Simulation summary

We ran r2SCAN on r2SCAN+rVV10 geometries on a surface Mg atom (bonded to 5 O, and to N of the adsorbate; 0.1 Å above the adsorbate-free surface's top heavy atom; one of 2 alike) beside intact adsorbed N2H4 on MgO(100) (clean surface) (adsorbed at a surface density of 0.71 × 10¹⁴ per cm²) and found that its Bader charge of Mg (ground state) is 1.68 e and its Bader charge of Mg (with the core hole, counting its charge) is 2.27 e.

When an In atom (bonded to 5 O; 3.75 Å from the defect) at an O vacancy holding two H (charge +2; as one H on metal and a hydroxyl; the missing O was bonded to 1 In, 1 Ga and 1 Zn; nearest metals Zn at 1.7 Å, Ga at 2.0 Å, In at 2.8 Å, Zn at 3.3 Å and Zn at 3.3 Å) in amorphous oxide with a metal composition of In:Ga:Zn = 5:1:6 is calculated with r²SCAN (remark: such values missed their lab check, which had only other elements; a learned potential made the glass), the quadrupole coupling C_Q of ¹¹⁵In is -225 MHz and the field-gradient asymmetry η is 0.81.

When the reaction O-H* + Hf(OtBu)4 → O-Hf(OtBu)3* + tBuOH (Hf(OtBu)4 = tetrakis(tert-butoxo)hafnium) at a full inhibitor layer of trimethoxy(propyl)silane (bound by Si(nPr)(OMe)3 + H* → SiC5H13O2* + CH4O; 2.5 per nm²), less one molecule per cell, on amorphous HfO2 with 6.7 OH per nm² (1.19 nm² cell) is calculated with HSE06-D3(BJ)//r2SCAN+rVV10 (remark: not checked against measurements; from a constrained structure, not a true saddle; one patch of a glass that a learned potential made; the top may be a constrained point on the way into the layer), the transition-state energy (relative to the separated reactants) is 0.09 eV and the shift of the transition-state energy by the inhibitor (inhibited less uninhibited surface, each at its best site) is 2.23 eV.

When a near-interface Si dangling bond with three C neighbours in SiO2 on the polar 4H-SiC surfaces (0.8 Å into the 4H-SiC from interface 1, the Si face, (0001), of 4H-SiC against SiO2, total charge -1, reaction: Si-H → H in one of that atom's back bonds) is calculated with HISS (remark: one path at one site in one model; the bonds that change differ from those named; the same calculation in HSE06 missed its lab check), the energy of the transition state relative to the neutral passivated site alone and an electron at the conduction edge of 4H-SiC is 3.62 eV and the energy of the final state relative to the neutral passivated site alone and an electron at the conduction edge of 4H-SiC is 3.17 eV.

When c-Ge (Fd-3m) at a substitutional Si doping level of 3.4×10²⁰ cm⁻³ (atomic fraction 0.781%) (neutral dopants in a periodic supercell, undoped r2SCAN lattice parameters) is calculated with r²SCAN (remark: not checked against measurements), the computed change in the band gap from the dopants' lattice strain alone is 0.004 eV.

We ran PBE0-D3(BJ)/SMD//B3LYP-D4 on the aqueous oxidation of the Si-Ge bond of Si(OSiH3)3-GeH3 (a cluster model of SiGe under its native oxide) by H2O2 (3 further explicit waters, etchant at 1 mol/L, multistep oxidation) (remark: this method missed its lab check) and found that its Gibbs energy of the reactant complex relative to the separated reactants (25 °C) is 31.3 kJ/mol, its Gibbs energy of the intermediate relative to the separated reactants (adduct, 25 °C) is 100.1 kJ/mol, its Gibbs energy of the second transition state relative to the separated reactants (Ge-O forms, Si-Ge breaks, O-O breaks and 2 H transfers, 25 °C) is 104.9 kJ/mol and its Gibbs energy of the product complex relative to the separated reactants (25 °C) is -425.8 kJ/mol.

We ran CCSD(T)//ωB97X-D3(BJ) on the protonolysis reaction Al(C2H5)3(g) + CH3OH(g) → Al(C2H5)2(CH3O)(g) + C2H6(g) and found that its reaction enthalpy at 298 K is -154.5 kJ/mol.

We ran B3LYP-D4/C-PCM on the intermediate in the aqueous cleavage of the Ga-N bond of Ga(OH)2(H2O)-NHGa(OH)2(H2O) (a cluster model of GaN) by acetic acid (3 further explicit waters, etchant at 1 mol/L, a path on which the metal first binds the new group; at this point: with the bond whole and a new group other than water on the metal) and found that its Ga-N distance (bond to the leaving group) is 1.961 Å.

We ran r2SCAN+rVV10 on SiH2(NHtBu)2 adsorbed on amorphous Si3N4 with 4.3 NH2 and 4.3 NH per nm² (molecular adsorption, coverage 0.43 nm⁻²) (remark: not checked against measurements; one small patch, and a learned potential made the glass; the surface is metastable, as it has a lower form) and found that its adsorption energy (negative if bound) is -0.93 eV.

When the gas-phase DI channel e⁻ + FCN → 2e⁻ + CF⁺ + N (parent molecule: cyanogen fluoride) is calculated with ωB97M-V//ωB97X-D3(BJ), the thermochemical threshold energy at 0 K is 16.34 eV.

When the reaction [C5H7O2]* + MoCl5 → Cl* + [C5H7O2]MoCl4* at a full inhibitor layer of acetylacetone (enol) (bound by Hacac → C5H7O2* + ½ H2; 2.5 per nm²) on clean Ru(0001) surface (lateral cell area: 1.57 nm²) is calculated with r2SCAN+rVV10 (remark: not checked against measurements), the reaction energy (from the separated reactants to the adsorbed products) is -2.96 eV.

We ran scalar-relativistic r2SCAN on a pair of neutral K and Ni atoms in vacuum (lowest-energy spin-unrestricted solution found) and found that its expectation value of S² (0.2 Å apart) is 3.77, its expectation value of S² (0.25 Å apart) is 0.75, its expectation value of S² (0.3 Å apart) is 0.76, its expectation value of S² (0.35 Å apart) is 0.76, its expectation value of S² (0.4 Å apart) is 0.76 and its expectation value of S² (0.45 Å apart) is 3.75.